Computed values

When an O atom (neighbours In at 2.04 Å (which has 5 O), In at 2.10 Å (5 O), In at 2.20 Å (5 O); 2.56 Å from the defect) at an O vacancy holding one H (charge +1; as H on metal; the missing O was bonded to 3 In and 1 Zn; nearest metals In at 2.3 Å, In at 2.4 Å, In at 2.4 Å, Zn at 2.7 Å and In at 2.9 Å) in non-crystalline In-Zn oxide of metal composition In:Zn = 2:1 is calculated with DFT-r2SCAN (remark: such values missed their lab check; a learned potential made the glass; the structure isn't a minimum in HSE06; includes a lasting rearrangement of the glass), the nuclear quadrupole coupling constant C_Q of ¹⁷O is 3.99 MHz and the EFG asymmetry parameter η is 0.33.
When an O atom (bonded to 2 Ga and 1 Zn; 3.12 Å from the defect) at interstitial H (charge -1; as a hydroxyl; nearest metals Ga at 2.4 Å, Ga at 2.5 Å, Ga at 2.6 Å, Ga at 2.6 Å and Ga at 2.9 Å) in non-crystalline Ga-Zn oxide of metal composition Ga:Zn = 5:1 is calculated with HSE06 on r2SCAN geometries (remark: such values missed their lab check; a learned potential made the glass; metals trap two of the electrons; includes a lasting rearrangement of the glass), the nuclear quadrupole coupling constant C_Q of ¹⁷O is 5.44 MHz.